Calculated properties

Formula	Space group	Functional	Calculated bandgap [eV]	measured
LiBeN	Pnma	hybrid DFT (HSE06)	2.85	-
Ba2TeClF2	Cmmm, #65	hybrid DFT (HSE06)	2.39	-
potassium calcium trifluoride (KCaF3)	R3c, #161	PBE0	9.45	KCaF3 (Pnma): band gap 10.86 eV
SbTe4SI3	P2_1/m, #11	r2SCAN+D4	0.87	-
MnTe2	R-3m	hybrid DFT (HSE06)	0.00	-
As2Se2S	Cmc2_1, #36	DD-RSH-CAM with spin-orbit coupling	1.93	As2Se2S (amorphous): optical gap 1.62 eV (298 K, glass; edge at 15% transmission, 0.178 cm thick (absorption about 8 cm-1), optical transmission)
KTl2MoF6	Fm-3m, #225	hybrid DFT (HSE06)	2.25	-
CaNiBi	Pnma, #62	DFT (r2SCAN)	0.00	-